Mg4Hg2TeS5 (P1)
functional: PET-OMAD-S (machine-learned potential)
ΔHf: -0.9 eV atom⁻¹

GdSH (P63/mmc)
functional: DFT-PBEsol
ΔHf: -1.6 eV atom⁻¹

Y2ZnGeN4 (I-4)
functional: DFT-PBEsol
ΔHf: -0.8 eV atom⁻¹

Ga5InN6 (P3m1)
functional: DFT-r2SCAN
ΔHf: -0.5 eV atom⁻¹

Tl2ZnSiTe4 (I-42m)
functional: AM05+SOC
remark: doubtful: it includes the strain energy of another functional's geometry
ΔHf: -0.2 eV atom⁻¹

Na2LiLu3S6 (C2/m)
functional: WC
remark: doubtful: it includes the strain energy of another functional's geometry
ΔHf: -1.9 eV atom⁻¹

ZrRuN (P4/nmm)
functional: r2SCAN-L
ΔHf: -1.1 eV atom⁻¹

La2Ru4SiGe3N2 (Amm2)
functional: PET-OMat-S (machine-learned potential)
ΔHf: -0.6 eV atom⁻¹

PdAu2In (P4/mmm)
functional: PET-OMAD-S (machine-learned potential)
ΔHf: -0.3 eV atom⁻¹

Bi3AsSe3Te3 (R3m)
functional: vdW-DF-cx
remark: doubtful: it includes the strain energy of another functional's geometry
ΔHf: -0.3 eV atom⁻¹

Cu3NCl2I (Pm)
functional: MACE-MPA-0 (machine-learned potential)
ΔHf: -0.1 eV atom⁻¹

AgHg2GaTe4 (I-42m)
functional: DFT (LDA)
remark: doubtful: it includes the strain energy of another functional's geometry
ΔHf: -0.1 eV atom⁻¹